Calculated properties

formula  space group  case  functional  remark  EA [eV]  measured
alpha-quartz SiO2  P3221  (0001) surface, 5.5 Å film  PBE0@PBE  -  3.85  SiO2 (phase not stated): electron affinity 0.9 eV
chalcopyrite BeSiN2  I-42d  (110) surface, 5.8 Å film  RPBE  -  3.12  -
CuGaSSe(010) slab  Cc, monoclinic  7.7 Å thick layer  PBEsol  -  4.05  -
K2S  Fm-3m  (111) surface, 16.6 Å film  PBE+D3  -  1.00  -
Ba2S3  I41md  (110) surface, 8.3 Å film  PBEsol  -  2.36  -
tin monosulfide(010) slab  Pnma, orthorhombic  4.0 Å thick layer  LDA  -  4.16  SnS (Pnma): electron affinity 3.65 eV (single crystal, 300 K, XPS and IPES)
In4GaAs4Sb  R3m  (11-20) surface, 6.5 Å film  PBEsol  -  4.57  -
cuprite-type silver oxide(111) slab  -  10.9 Å thick layer  LDA  -  4.99  -
gallium(II) sulfide  -  neutral antisite S on the Ga sublattice in a sheet, 36-atom simulation cell  LDA  doubtful  5.99  -
ordered In0.5Ga0.5Se  R3m, rhombohedral  isolated sheet, 4 monolayers  HSE06@PBE  doubtful  4.74  -
ZrPt3Se8  -  isolated sheet  HSE06@PBE  -  4.56  -
cinnabar-type cadmium telluride(10-10) slab  P3221, trigonal  13.3 Å thick layer  WC  -  3.61  CdTe (cubic, F-43m): electron affinity 4.4 eV